compound	symmetry	system	theory	remark	surface energy [J/m2]
VPt₃(111) surface	#221	9.1 Å film	DFT-PBEsol	doubtful: it includes the strain energy of another functional's geometry	2.27
β-Li₂SO₄(001) surface	#14	7.9 Å film	DFT-PBE	-	0.26
lautite (CuAsS)	#62	(001) surface plane, 5.5 Å film	PET-OMAD-S (machine-learned potential)	-	0.98
Ti₃CuAl₂(001) surface	#10	20.4 Å film	DFT (LDA)	doubtful: it includes the strain energy of another functional's geometry	2.03